Computed values

PBE0-D3(BJ)/SMD//B3LYP-D4 gives the aqueous cleavage of the Al-N bond of Al(NH2)2(NH3)-NHAl(NH2)2(NH3) (a cluster model of AlN) by H2O2 (keeping its O-O bond) (3 further explicit waters, etchant at 1 mol/L, a path on which the metal first binds the new group) (remark: this method missed its lab check; the metal has fewer neighbors than in many solids, so may react far more easily than its film; the metal may hold too few waters; ωB97M-V's barriers on metals are below measured ones; forms with a further bridge, which can be much lower, were left out) a largest free energy barrier at 25 °C measured from the reactants or any preceding on- or off-pathway minimum of 50.5 kJ/mol and a common logarithm of the transition-state theory (TST) rate per bond per second in 1 molar etchant at 25 °C of 4.0. RPBE on r2SCAN geometries gives vacancy-mediated migration of yttrium in MoSi2 (I4/mmm, No. 139) (Mo-substitutional, in a pair with V_Mo, rich limits at Δμ_i = 0 or zero vacancy formation energy, whichever is reached first, without other compounds) (remark: the same calculation in r2SCAN missed its lab check; may not be converged with the cell's size; an upper bound; diffusion in real samples may be far faster) a diffusion activation energy at the equilibrium vacancy concentration under Mo-rich conditions of 8.58 eV and a diffusion activation energy at the equilibrium vacancy concentration under Si-rich conditions of 7.20 eV. r²SCAN gives ZnO (P63mc) (wurtzite structure, in biaxial tension in (10-10), equal strains in the plane, free along its normal) an ε_⊥ at biaxial strain ε_∥ = 12% of -12.0 %. DD-PBE0 on HSE06 geometries gives Mg_{Si}–Hf_{Si} in low quartz (SiO2) (charge -1, spin 1/2, about C1 symmetry, nucleus: Si with 4 O at 1.58 to 1.62 Å, 4.99 Å from the atom with the most spin) (remark: HSE06, which gave the structure, may spread the hole too far; the isotropic part lacks core polarization) an isotropic HFCC of ²⁹Si of -0.61 MHz and an A_dip(²⁹Si) (A∥ = A_iso + 2A_dip) of -0.21 MHz.